{"formula": "ordered Mg2Si0.5Ge0.5", "sg": "P4/mmm, No. 123", "xc": "PBE0", "remark": "doubtful: it includes the strain energy of another functional's geometry", "energy of mixing from Mg2Ge and Mg2Si in the Fm-3m structure [meV/atom]": -0.005}
{"formula": "Mg8SiGe3", "sg": "Pm-3m", "xc": "PBE0", "remark": "doubtful: it includes the strain energy of another functional's geometry", "energy of mixing from Mg2Ge and Mg2Si in the Fm-3m structure [meV/atom]": 0.004}